According to PET-OMAD-S (machine-learned potential), the lead silicide PbSi5 [C2/m, monoclinic] ((001) biaxial strain, ε = -1.2%) has a volume of 22.4 Å³ per atom.

At the DFT (LDA) level, AgCuMgSnTe4 [I-4, tetragonal] (uniaxial strain ε = +2% along [001]) shows a strain energy per atom of 1.252 meV per atom and a σ (uniaxial, tension positive) of 0.633 GPa.

According to DFT (PBEsol), Au2CuGa3Sn3Zr3 [P-1, triclinic] has a lowest optical-branch frequency at the BZ center (negative for an imaginary mode) of 35.90 cm-1.

According to DFT (r2SCAN), the zinc chloride ZnCl2 [I-42d, tetragonal] has a mean electronic dielectric constant ε_∞ of 2.838, a static refractive index n(0) averaged over directions of 1.685 and a birefringence n_∥ − n_⊥ relative to the optic axis of 0.030. In experiments on it, the refractive index is 1.687 (α, at 589 nm, lower of two principal indices).

At the PET-OMAD-S (machine-learned potential) level, GeSeSnTe [R3m, rhombohedral] shows an incompressibility of 39 GPa.

At the rVV10 level, Al2SeTe [P-6m2, hexagonal] shows an elastic stiffness coefficient c13 of 11.31 GPa, an elastic stiffness coefficient c33 of 35.12 GPa, an elastic stiffness coefficient c44 of 8.62 GPa and an isotropic Poisson ratio (VRH) of 0.261.

At the DFT (PBEsol) level, SSc2Te [R-3m, rhombohedral] shows a ΔH_f of -1.62 eV per atom.

At the DFT (PBEsol) level, the cesium silver gold selenide CsAgAu2Se2 [C2/m, monoclinic] shows an incompressibility of 12 GPa.